Formula  Space group  Case  Theory  Remark  Result
wurtzite AlN  P63mc  Ga on Al's site next to S on N's site, charge +1  DFT-r2SCAN  -  Bader charge of N (mean over 2 atoms 3.8 Å from the defect's centre) -2.40 e; Bader charge of Al (one atom 3.8 Å from the defect's centre) 2.41 e; Bader charge of Al (one atom 3.9 Å from the defect's centre) 2.41 e; Bader charge of N (one atom 5.3 Å from the defect's centre) -2.42 e
beta-Si3N4 (10-10) (clean surface)  -  surface N atom (bonded to 3 Si; 2.0 Å below the adsorbate-free surface's top heavy atom; N-Si 1.74 to 1.78 Å; one of 2 alike) beside reacted InMe3 (split into CH3In (on N) and 2 × CH3 (on Si)), adsorbed at an areal density of 0.76/nm²  r2SCAN on r2SCAN+rVV10 geometries  other products may be lower  Bader charge of N (ground state) -2.31 e; Bader charge of N (with the core hole, counting its charge) -1.74 e
bare Al(111) slab  -  N atom (bonded to 2 C and Hf, and to Al of the surface; one of 2 alike) of intact adsorbed Hf(NEtMe)4, adsorbed at an areal density of 0.69/nm²  r2SCAN on r2SCAN+rVV10 geometries  -  Bader charge of N (ground state) -1.46 e; Bader charge of N (with the core hole, counting its charge) -1.30 e; adsorbate's gain of Bader electrons with the core hole (which overstates the charge transfer) 0.48
dimerized Si(100) (2×1) with a monolayer of Cl, one on each dimer atom  -  N atom (in C6H18AlN3; bonded to 2 C and Al; one of 2 alike) of reacted Al(NMe2)3 (turned into C6H18AlClN3 (with Cl from the slab, on Si)), adsorbed at an areal density of 0.85/nm²  r2SCAN on r2SCAN+rVV10 geometries  other products may be lower  Bader charge of N (ground state) -1.51 e; Bader charge of N (with the core hole, counting its charge) -1.30 e; adsorbate's gain of Bader electrons with the core hole (which overstates the charge transfer) 0.15; range of the initial-state N 1s shifts over the like atoms (highest less lowest) 0.06 eV